Within r2SCAN, Ti₆Mo₂Zn in C2/m is found to have a V_zz(Mo) of 4.43 ×10²¹ V/m², an asymmetry parameter of the electric field gradient at Mo of 0.95, a modulus of the molybdenum nuclear quadrupole coupling e²Qq/h of 2.35 MHz, a highest nuclear quadrupole resonance frequency of molybdenum of 0.628 MHz, a V_zz(Zn) of 1.15 ×10²¹ V/m² and an asymmetry parameter of the electric field gradient at Zn of 0.81. K₂Ag₂TeO₆ in C2/m was studied in r2SCAN, where its V_zz(Te) equals 8.08 ×10²¹ V/m² and its asymmetry parameter of the electric field gradient at Te equals 0.47. Within r2SCAN, Sc₂TiIr₃ in P4/mmm is found to have a V_zz(Sc) of -1.54 ×10²¹ V/m², an asymmetry parameter of the electric field gradient at Sc of 0.00, a modulus of the scandium nuclear quadrupole coupling e²Qq/h of 8.17 MHz and a highest nuclear quadrupole resonance frequency of scandium of 1.75 MHz. Within r2SCAN, Ti₃Ru₄Ga in Pmmm is found to have a V_zz(Ga) of 2.84 ×10²¹ V/m², an asymmetry parameter of the electric field gradient at Ga of 0.56, a modulus of the gallium nuclear quadrupole coupling e²Qq/h of 11.7 MHz and a highest nuclear quadrupole resonance frequency of gallium of 6.16 MHz. Within r2SCAN+rVV10, SrAsSe₂F in P4/nmm is found to have a V_zz(Sr) of 1.35 ×10²¹ V/m², an asymmetry parameter of the electric field gradient at Sr of 0.00, a modulus of the strontium nuclear quadrupole coupling e²Qq/h of 9.93 MHz, a highest nuclear quadrupole resonance frequency of strontium of 1.65 MHz, a V_zz(As) of -8.97 ×10²¹ V/m² and an asymmetry parameter of the electric field gradient at As of 0.00. CuInZrSe₃ in Cmcm was studied in r2SCAN, where its V_zz(Cu) equals 0.82 ×10²¹ V/m², its asymmetry parameter of the electric field gradient at Cu equals 0.27, its modulus of the copper nuclear quadrupole coupling e²Qq/h equals 4.36 MHz, its highest nuclear quadrupole resonance frequency of copper equals 2.21 MHz, its V_zz(In) equals 1.28 ×10²¹ V/m² and its asymmetry parameter of the electric field gradient at In equals 0.94. Within r2SCAN+rVV10, Sr₂AgAu₄Sb₃ in P4̄m2 is found to have a V_zz(Sr) of 1.64 ×10²¹ V/m², an asymmetry parameter of the electric field gradient at Sr of 0.66, a modulus of the strontium nuclear quadrupole coupling e²Qq/h of 12.1 MHz, a highest nuclear quadrupole resonance frequency of strontium of 1.95 MHz, a V_zz(Ag) of 3.40 ×10²¹ V/m² and an asymmetry parameter of the electric field gradient at Ag of 0.00. CaMg2Si2 in I4/mmm was studied in r2SCAN, where its V_zz(Ca) equals 0.40 ×10²¹ V/m², its asymmetry parameter of the electric field gradient at Ca equals 0.00, its modulus of the calcium nuclear quadrupole coupling e²Qq/h equals 0.396 MHz, its highest nuclear quadrupole resonance frequency of calcium equals 0.085 MHz, its V_zz(Mg) equals -0.40 ×10²¹ V/m² and its asymmetry parameter of the electric field gradient at Mg equals 0.00. Within r2SCAN+rVV10, Al3H7S in P3m1 is found to have a V_zz(Al) of 1.41 ×10²¹ V/m², an asymmetry parameter of the electric field gradient at Al of 0.56, a modulus of the aluminum nuclear quadrupole coupling e²Qq/h of 4.99 MHz, a highest nuclear quadrupole resonance frequency of aluminum of 1.42 MHz, a V_zz(S) of 2.21 ×10²¹ V/m² and an asymmetry parameter of the electric field gradient at S of 0.00. Within r2SCAN, LaMg4Rh2 in P42/mnm is found to have a V_zz(La) of 3.46 ×10²¹ V/m², an asymmetry parameter of the electric field gradient at La of 0.10, a modulus of the lanthanum nuclear quadrupole coupling e²Qq/h of 17.2 MHz, a highest nuclear quadrupole resonance frequency of lanthanum of 3.68 MHz, a V_zz(Mg) of 1.78 ×10²¹ V/m² and an asymmetry parameter of the electric field gradient at Mg of 0.84. Rb2MgBr4 in I4/mmm was studied in r2SCAN+rVV10, where its V_zz(Rb) equals -0.94 ×10²¹ V/m², its asymmetry parameter of the electric field gradient at Rb equals 0.00, its modulus of the rubidium nuclear quadrupole coupling e²Qq/h equals 3.03 MHz, its highest nuclear quadrupole resonance frequency of rubidium equals 1.52 MHz, its V_zz(Mg) equals -0.41 ×10²¹ V/m² and its asymmetry parameter of the electric field gradient at Mg equals 0.00. Within r2SCAN, TiIr₄Zn₂Sn in P4/mmm is found to have a V_zz(Ti) of -0.80 ×10²¹ V/m², an asymmetry parameter of the electric field gradient at Ti of 0.00, a modulus of the titanium nuclear quadrupole coupling e²Qq/h of 4.77 MHz, a highest nuclear quadrupole resonance frequency of titanium of 1.02 MHz, a V_zz(Sn) of -2.99 ×10²¹ V/m² and an asymmetry parameter of the electric field gradient at Sn of 0.00. Within r2SCAN+rVV10, C₁₂H₂₂O₆Zn in P1̄ is found to have a V_zz(Zn) of -3.49 ×10²¹ V/m², an asymmetry parameter of the electric field gradient at Zn of 0.68, a modulus of the zinc nuclear quadrupole coupling e²Qq/h of 10.3 MHz and a highest nuclear quadrupole resonance frequency of zinc of 2.87 MHz. ordered Hf₀.₂₅Zr₀.₇₅Al₂ in R3m was studied in r2SCAN, where its V_zz(Hf) equals -0.48 ×10²¹ V/m², its asymmetry parameter of the electric field gradient at Hf equals 0.00, its modulus of the hafnium nuclear quadrupole coupling e²Qq/h equals 39.5 MHz and its highest nuclear quadrupole resonance frequency of hafnium equals 8.46 MHz. Within r2SCAN, Hf₄GeAs₃ in P3̄m1 is found to have a V_zz(Ge) of 2.48 ×10²¹ V/m², an asymmetry parameter of the electric field gradient at Ge of 0.00, a modulus of the germanium nuclear quadrupole coupling e²Qq/h of 11.7 MHz and a highest nuclear quadrupole resonance frequency of germanium of 1.96 MHz. Hf₂NbCo in P4/mmm was studied in r2SCAN, where its V_zz(Hf) equals 1.48 ×10²¹ V/m², its asymmetry parameter of the electric field gradient at Hf equals 0.00, its modulus of the hafnium nuclear quadrupole coupling e²Qq/h equals 121 MHz, its highest nuclear quadrupole resonance frequency of hafnium equals 25.9 MHz, its V_zz(Nb) equals 0.42 ×10²¹ V/m² and its asymmetry parameter of the electric field gradient at Nb equals 0.00. Ti₃Mn₂RuSi₃ in Amm2 was studied in r2SCAN, where its V_zz(Mn) equals -1.95 ×10²¹ V/m², its asymmetry parameter of the electric field gradient at Mn equals 0.21, its modulus of the manganese nuclear quadrupole coupling e²Qq/h equals 15.6 MHz, its highest nuclear quadrupole resonance frequency of manganese equals 4.63 MHz, its V_zz(Ru) equals 11.2 ×10²¹ V/m² and its asymmetry parameter of the electric field gradient at Ru equals 0.17. V₂FeCo₂ in Cmc2₁ was studied in r2SCAN, where its V_zz(Fe) equals -2.29 ×10²¹ V/m² and its asymmetry parameter of the electric field gradient at Fe equals 0.91. BaMgAgZn₂ in Imm2 was studied in r2SCAN, where its V_zz(Ba) equals -0.35 ×10²¹ V/m², its asymmetry parameter of the electric field gradient at Ba equals 0.74, its modulus of the barium nuclear quadrupole coupling e²Qq/h equals 1.98 MHz, its highest nuclear quadrupole resonance frequency of barium equals 1.08 MHz, its V_zz(Mg) equals -0.27 ×10²¹ V/m² and its asymmetry parameter of the electric field gradient at Mg equals 0.88. Within r2SCAN+rVV10, C₁₂H₁₂AgN₅O₅S in P1̄ is found to have a V_zz(Ag) of 17.5 ×10²¹ V/m², an asymmetry parameter of the electric field gradient at Ag of 0.77, a V_zz(S) of 15.2 ×10²¹ V/m², an asymmetry parameter of the electric field gradient at S of 0.53, a modulus of the sulfur nuclear quadrupole coupling e²Qq/h of 25.4 MHz and a highest nuclear quadrupole resonance frequency of sulfur of 13.3 MHz. Within r2SCAN+rVV10, Na₄Pu₃HfTe₈ in R3̄m is found to have a V_zz(Hf) of -3.63 ×10²¹ V/m², an asymmetry parameter of the electric field gradient at Hf of 0.00, a modulus of the hafnium nuclear quadrupole coupling e²Qq/h of 296 MHz and a highest nuclear quadrupole resonance frequency of hafnium of 63.5 MHz. La₃NiFeS₇ in P6₃ was studied in r2SCAN, where its V_zz(La) equals 10.9 ×10²¹ V/m², its asymmetry parameter of the electric field gradient at La equals 0.89, its modulus of the lanthanum nuclear quadrupole coupling e²Qq/h equals 54.5 MHz, its highest nuclear quadrupole resonance frequency of lanthanum equals 10.7 MHz, its V_zz(Ni) equals 1.28 ×10²¹ V/m² and its asymmetry parameter of the electric field gradient at Ni equals 0.00. Within r2SCAN, SrGeIrO₆ in P3̄1c is found to have a V_zz(Sr) of -6.02 ×10²¹ V/m², an asymmetry parameter of the electric field gradient at Sr of 0.04, a modulus of the strontium nuclear quadrupole coupling e²Qq/h of 44.4 MHz, a highest nuclear quadrupole resonance frequency of strontium of 7.40 MHz, a V_zz(Ge) of 1.57 ×10²¹ V/m² and an asymmetry parameter of the electric field gradient at Ge of 0.10. Within r2SCAN+rVV10, Cs₂Mg₃SiAs₄ in C222 is found to have a V_zz(Cs) of -5.33 ×10²¹ V/m², an asymmetry parameter of the electric field gradient at Cs of 0.56, a modulus of the cesium nuclear quadrupole coupling e²Qq/h of 0.442 MHz, a highest nuclear quadrupole resonance frequency of cesium of 0.092 MHz, a V_zz(Si) of 0.128 ×10²¹ V/m² and an asymmetry parameter of the electric field gradient at Si of 0.08. Within r2SCAN, Ba₃SrNb₂O₉ in P6₃/mmc is found to have a V_zz(Sr) of -10.6 ×10²¹ V/m², an asymmetry parameter of the electric field gradient at Sr of 0.00, a modulus of the strontium nuclear quadrupole coupling e²Qq/h of 78.1 MHz, a highest nuclear quadrupole resonance frequency of strontium of 13.0 MHz, a V_zz(Nb) of 5.63 ×10²¹ V/m² and an asymmetry parameter of the electric field gradient at Nb of 0.00. Within r2SCAN, Mg2Ag3 in C2/m is found to have a V_zz(Mg) of 0.33 ×10²¹ V/m², an asymmetry parameter of the electric field gradient at Mg of 0.41, a modulus of the magnesium nuclear quadrupole coupling e²Qq/h of 1.59 MHz and a highest nuclear quadrupole resonance frequency of magnesium of 0.461 MHz. La₂CoCuN in P4/mmm was studied in r2SCAN, where its V_zz(La) equals -26.8 ×10²¹ V/m², its asymmetry parameter of the electric field gradient at La equals 0.05, its modulus of the lanthanum nuclear quadrupole coupling e²Qq/h equals 134 MHz, its highest nuclear quadrupole resonance frequency of lanthanum equals 28.6 MHz, its V_zz(Co) equals -7.56 ×10²¹ V/m² and its asymmetry parameter of the electric field gradient at Co equals 0.14. Within r2SCAN, HoHSe in P-6m2 is found to have a V_zz(H) of -0.50 ×10²¹ V/m², an asymmetry parameter of the electric field gradient at H of 0.00, a modulus of the hydrogen nuclear quadrupole coupling e²Qq/h of 0.035 MHz, a highest nuclear quadrupole resonance frequency of hydrogen of 0.026 MHz, a V_zz(Se) of 4.73 ×10²¹ V/m² and an asymmetry parameter of the electric field gradient at Se of 0.00. Ca2Pt4Zn3In in P-4m2 was studied in r2SCAN, where its V_zz(Ca) equals 1.01 ×10²¹ V/m², its asymmetry parameter of the electric field gradient at Ca equals 0.20, its modulus of the calcium nuclear quadrupole coupling e²Qq/h equals 0.995 MHz, its highest nuclear quadrupole resonance frequency of calcium equals 0.212 MHz, its V_zz(In) equals -1.29 ×10²¹ V/m² and its asymmetry parameter of the electric field gradient at In equals 0.00. CaSbO₂I in Cmcm was studied in r2SCAN, where its V_zz(Ca) equals 2.16 ×10²¹ V/m², its asymmetry parameter of the electric field gradient at Ca equals 0.27, its modulus of the calcium nuclear quadrupole coupling e²Qq/h equals 2.13 MHz, its highest nuclear quadrupole resonance frequency of calcium equals 0.454 MHz, its V_zz(Sb) equals -24.3 ×10²¹ V/m² and its asymmetry parameter of the electric field gradient at Sb equals 0.18. Within r2SCAN, Sr₂Pd₄Sn₃ in Cmce is found to have a V_zz(Sr) of 3.68 ×10²¹ V/m², an asymmetry parameter of the electric field gradient at Sr of 0.43, a modulus of the strontium nuclear quadrupole coupling e²Qq/h of 27.1 MHz and a highest nuclear quadrupole resonance frequency of strontium of 4.45 MHz. Cr2RhTe4 in Fdd2 was studied in r2SCAN, where its V_zz(Cr) equals -1.15 ×10²¹ V/m², its asymmetry parameter of the electric field gradient at Cr equals 0.87, its modulus of the chromium nuclear quadrupole coupling e²Qq/h equals 4.18 MHz, its highest nuclear quadrupole resonance frequency of chromium equals 2.34 MHz, its V_zz(Rh) equals 1.31 ×10²¹ V/m² and its asymmetry parameter of the electric field gradient at Rh equals 0.21.